[TASK] O vacancy whose neighbors include 2 N in place of 2 O, near the interface of a-SiO2 on a-InGaZnO4, 1.6 Å into the amorphous SiO2 from interface 1 (remark: one site in one model; one charge is only metastable; includes a wider rearrangement of the stack; an unsure charge correction; the same calculation in HSE06 missed its lab check): transition level above valence band of amorphous InGaZnO4 (+6/+5) = -0.56 eV, transition level above valence band of amorphous InGaZnO4 (+6/+4) = -0.56 eV, transition level above valence band of amorphous InGaZnO4 (+5/+4) = -0.55 eV
[DFT-HSE06] oxygen interstitial close to the amorphous Al2O3/amorphous InGaZnO4 interface, 6.0 Å into the amorphous InGaZnO4 from interface 2, bonded to 2 O at charge +2, bonded to 1 Ga + 3 In + 1 Zn at charge -2 (remark: one site in one model; a metastable level; the glass itself may hold the carrier; the defect moves or rebonds away from this site; this method missed its lab check): transition level above valence band of amorphous InGaZnO4 (0/-1) = 2.28 eV, transition level below conduction band of amorphous InGaZnO4 (0/-1) = 0.34 eV, transition level above valence band of amorphous Al2O3 (0/-1) = 2.21 eV, transition level below conduction band of amorphous Al2O3 (0/-1) = 3.22 eV